DFT results

ZrFeCo [Imma] | PBE | largest atomic moment: 1.85 μB | magnetisation: 0.58 T | size of the spin polarisation at Fermi level: 42 % | lead of parallel spins over the best other order: 3 meV per magnetic atom
LaGdAgSbTe2 [Cmcm] | r²SCAN | volume: 30 Å³/atom
cubic Bi1 Ca1 Na1 [F-43m] | r²SCAN+rVV10 (remark: without LO-TO splitting) | top optical phonon: 169 cm-1
inverse perovskite potassium auride oxide | r²SCAN | net moment: 0.0 μB/atom
hexagonal P1 Pa1 Tc1 [P63/mmc] | PBEsol | net moment: 0.0 μB/atom
fluorite-type strontium bromide | r²SCAN+rVV10 | net moment: 0.0 μB/atom
α-AgSbS2 [C2/c] | r²SCAN+rVV10 | theoretical band gap: 1.5 eV; vs measured: band gap = 1.7 eV (miargyrite)
tetragonal Pt2 Sc1 Si2 [P4/nmm] | r²SCAN | volume: 16 Å³/atom